First-principles data

*Mo(HI)(NH)I → *Mo(NH)I + *HI on β-Mo2N(001) (Mo/N-terminated) was studied in r²SCAN+rVV10//rev-vdW-DF2 (remark: the same calculation in rev-vdW-DF2 missed its lab check; the program warned about an electronic state), where its activation energy from the adsorbed reactant equals 0.05 eV.
the reaction Ru(C2H5)Cp(CO)2* → RuCp(CO)2* + C2H5* on Ru(10-15) precovered with 4.1 C2H5 per nm² (1.69 nm² cell) was studied in optB88-vdW//rev-vdW-DF2 (remark: the same calculation in rev-vdW-DF2 missed its lab check on clean surfaces' barriers; any barrier to entering the layer is left out), where its apparent activation energy relative to the gas-phase reactant equals -1.30 eV.